Task: estimate the DFT (r2SCAN) result for Ti₂Cr₂C₃ (No. 12).
Answer: shear modulus μ 137 GPa and E 334 GPa

Task: estimate the r2SCAN+rVV10 result for SrPd₄Al₈ (No. 139).
Answer: shear modulus μ 75 GPa and E 186 GPa

Task: estimate the r2SCAN+rVV10 result for CON₂S₂ (No. 19).
Answer: shear modulus μ 6 GPa and E 15 GPa

Task: estimate the DFT (r2SCAN) result for Ti₄CN₃ (No. 221).
Answer: shear modulus μ 210 GPa and E 507 GPa

Task: estimate the DFT (r2SCAN) result for YZr₄N₅ (No. 12).
Answer: shear modulus μ 155 GPa and E 384 GPa

Task: estimate the r2SCAN+D4 result for Nb2CS2 (R-3m).
Answer: shear modulus μ 45 GPa and E 110 GPa

Q: What does DFT (r2SCAN) give for Pt₈Sn (No. 139)?
A: The shear modulus μ is 57 GPa and the E is 160 GPa.

Q: What does DFT (r2SCAN) give for DyTiO₃Cl (No. 12)?
A: The shear modulus μ is 44 GPa and the E is 117 GPa.

Q: What does r2SCAN+rVV10 give for stannite Ag₂CdSnS₄?
A: The shear modulus μ is 13 GPa and the E is 36 GPa.

Q: What does DFT (r2SCAN) give for LaCu₅In (No. 58)?
A: The shear modulus μ is 38 GPa and the E is 102 GPa.

Q: What does DFT (r2SCAN) give for MgPd₆In (No. 225)?
A: The shear modulus μ is 36 GPa and the E is 99 GPa.

Q: What does DFT (r2SCAN) give for Ba₅Ir₄VO₁₈ (No. 1)?
A: The shear modulus μ is 19 GPa and the E is 50 GPa.

Q: What does DFT (r2SCAN) give for KCu7Ga8O16 (C2/m)?
A: The shear modulus μ is 55 GPa and the E is 148 GPa.

Q: What does DFT (r2SCAN) give for Nb3GaC (Cmcm)?
A: The shear modulus μ is 98 GPa and the E is 255 GPa.

Task: estimate the DFT (r2SCAN) result for Li₃Ag₇Sn₂ (No. 69).
Answer: shear modulus μ 25 GPa and E 68 GPa

Q: What does DFT (r2SCAN) give for Y₂PS (No. 166)?
A: The shear modulus μ is 62 GPa and the E is 153 GPa.

Task: estimate the r2SCAN+rVV10 result for Ag₂HgSiSe₃S (No. 8).
Answer: shear modulus μ 11 GPa and E 31 GPa

Task: estimate the DFT (r2SCAN) result for Y₇Rh₃ (No. 186).
Answer: shear modulus μ 23 GPa and E 60 GPa

Q: What does DFT (r2SCAN) give for Tb₃Ir₃Ga₈ (No. 71)?
A: The shear modulus μ is 62 GPa and the E is 157 GPa.

Task: estimate the DFT (r2SCAN) result for YNiSi3 (Cmmm).
Answer: shear modulus μ 94 GPa and E 226 GPa

Q: What does DFT (r2SCAN) give for Ir₇Sn (No. 225)?
A: The shear modulus μ is 184 GPa and the E is 466 GPa.

Task: estimate the r2SCAN+rVV10 result for BaCa(CO₃)₂ (No. 150).
Answer: shear modulus μ 28 GPa and E 75 GPa

Task: estimate the DFT (r2SCAN) result for HfTa3N6 (P21/m).
Answer: shear modulus μ 178 GPa and E 452 GPa

Task: estimate the DFT (r2SCAN) result for MgSnO₃ (No. 155).
Answer: shear modulus μ 87 GPa and E 223 GPa

Q: What does DFT (r2SCAN) give for Cu₄ZrTe₄ (No. 121)?
A: The shear modulus μ is 29 GPa and the E is 74 GPa.

Task: estimate the DFT (r2SCAN) result for Ir2Sn3 (P63/mmc).
Answer: shear modulus μ 54 GPa and E 145 GPa

Task: estimate the DFT (r2SCAN) result for Sc₂PtGe (No. 11).
Answer: shear modulus μ 56 GPa and E 144 GPa

Task: estimate the r2SCAN+rVV10 result for Sc5Co2In4 (Pbam).
Answer: shear modulus μ 54 GPa and E 135 GPa

Task: estimate the DFT (r2SCAN) result for Sr2Au3Ga2 (Cmcm).
Answer: shear modulus μ 22 GPa and E 59 GPa

Q: What does DFT (r2SCAN) give for Ba₄LaO₅ (No. 166)?
A: The shear modulus μ is 41 GPa and the E is 107 GPa.

Q: What does r2SCAN+rVV10 give for Mg₂Ga₄Ge (No. 139)?
A: The shear modulus μ is 24 GPa and the E is 64 GPa.

Task: estimate the DFT (r2SCAN) result for Ca₄Ga₃Ge (No. 25).
Answer: shear modulus μ 30 GPa and E 72 GPa